1. hydroxylated β-Ga2O3(010), with 5.8 terminal OH and 5.8 bridging OH per nm², C atom (in CHO2; bonded to H and 2 O) of the adsorbed product of the step OH* + HCOOH → O2CH* + H2O, coverage 0.73 per nm²: r²SCAN+rVV10 (remark: the product may have lower forms) r(C-H) 1.10 Å, smallest bond length d(C–O) 1.25 Å, longest C-O bond distance 1.27 Å, vertical distance above the highest heavy atom of the adsorbate-free surface 0.5 Å
2. α-cristobalite SiO2(101) with 4.9 Q³ silanols/nm², C atom (bonded to H, 2 C and Y; one of 12 alike) of intact adsorbed Y(EtCp)3, adsorption density 0.61 nm⁻²: r²SCAN+rVV10 r(C-H) 1.08 Å, minimum C–C bond length 1.41 Å, longest C–C bond 1.42 Å, r(C-Y) 2.68 Å, vertical distance above the highest heavy atom of the adsorbate-free surface 2.7 Å
3. TiN(111) with NH adsorbed at 100% of the lattice positions that the next N atoms would occupy, C atom (in C9H21O3Ti; bonded to 3 H and C; one of 6 alike) of the adsorbed product of the step N-H* + Ti(OiPr)4 → N-Ti(OiPr)3* + iPrOH, adsorption density 1.08 nm⁻²: r²SCAN+rVV10 (remark: an idealized termination; the product may have lower forms) r(C-H) 1.09 Å, length of the C–C bond 1.52 Å, vertical distance above the highest heavy atom of the adsorbate-free surface 3.6 Å
4. hydroxyl-terminated monoclinic HfO2 (-111) (terminal OH: 2.3 nm⁻², bridging OH: 2.3 nm⁻², H2O: 2.3 nm⁻²), C atom (bonded to 3 H and N; one of 8 alike) of intact adsorbed Hf(NMe2)4, adsorption density 0.76 nm⁻²: r²SCAN+rVV10 (remark: at best metastable, as a reacted form is lower; a bond of the surface opens) r(C-H) 1.10 Å, r(C-N) 1.46 Å, vertical distance above the highest heavy atom of the adsorbate-free surface 1.4 Å
5. hydroxylated wurtzite ZnO(0001), with 5.6 bridging OH per nm², C atom (bonded to H, O and 2 C) of intact adsorbed iPrOH, coverage 0.92 per nm²: r²SCAN+rVV10 (remark: the slab has an unscreened polarization field; at best metastable, as a reacted form is lower; a bond of the surface opens) r(C-H) 1.10 Å, r(C-O) 1.43 Å, length of the C–C bond 1.52 Å, vertical distance above the highest heavy atom of the adsorbate-free surface 1.6 Å
6. H/Si0.5Ge0.5(100)-(2×1) with two H per dimer, one on each atom, C atom (in C5H5Mg; bonded to H, 2 C and Mg; one of 5 alike) of the adsorbed product of the step Si-H* + MgCp2 → Si-Mg(C5H5)* + CpH, adsorption density 0.82 nm⁻²: r²SCAN+rVV10 (remark: one random arrangement of the alloy; the product may have lower forms) r(C-H) 1.08 Å, length of the C–C bond 1.42 Å, r(C-Mg) 2.30 Å, vertical distance above the highest heavy atom of the adsorbate-free surface 3.8 Å
7. bare Mo(110) slab, C atom (bonded to H, 2 C and Ru; one of 5 alike) of intact adsorbed RuCp2, adsorption density 0.89 nm⁻²: r²SCAN+rVV10 (remark: partly dissociated, with a bond stretched by over 18%) r(C-H) 1.08 Å, minimum C–C bond length 1.41 Å, longest C–C bond 1.44 Å, r(C-Ru) 2.29 Å, vertical distance above the highest heavy atom of the adsorbate-free surface 3.3 Å
8. bare Pd(111) slab, C atom (in C2H5Ga; bonded to 3 H and C) of reacted GaEt3 (split into C2H5Ga (on Pd) and 2 × C2H5 (on Pd)), adsorption density 0.95 nm⁻²: r²SCAN+rVV10 (remark: other products may be lower) r(C-H) 1.09 Å, length of the C–C bond 1.53 Å, vertical distance above the highest heavy atom of the adsorbate-free surface 4.1 Å
9. bare Rh(111) slab, C atom (bonded to H, 2 C and Ru; C-C 1.49 to 1.50 Å, C-Ru 2.16 Å) of intact adsorbed RuCp2, adsorption density 1.01 nm⁻²: r²SCAN+rVV10 (remark: partly dissociated, with a bond stretched by over 18%; at best metastable, as a reacted form is lower) r(C-H) 1.10 Å, vertical distance above the highest heavy atom of the adsorbate-free surface 2.7 Å
10. bare W(110), C atom (bonded to H and 2 C, and to W of the surface; one of 2 alike) of intact adsorbed (benzene)(1,3-cyclohexadiene)ruthenium, coverage 0.88 per nm²: r²SCAN+rVV10 (remark: partly dissociated, with a bond stretched by over 18%) r(C-H) 1.09 Å, minimum C–C bond length 1.48 Å, longest C–C bond 1.49 Å, length of the C-W bond to the substrate 2.28 Å, vertical distance above the highest heavy atom of the adsorbate-free surface 2.3 Å
11. amorphous InGaZnO4 with 6.9 OH per nm², C atom (in a molecule with no bond to the surface; bonded to 3 H and C; one of 4 alike) of intact adsorbed SiH3(NiPr2), coverage 0.86 per nm²: r²SCAN+rVV10 (remark: one small patch, and a learned potential made the glass; the surface is metastable, as it has a lower form) r(C-H) 1.09 Å, length of the C–C bond 1.52 Å, vertical distance above the highest heavy atom of the adsorbate-free surface 2.1 Å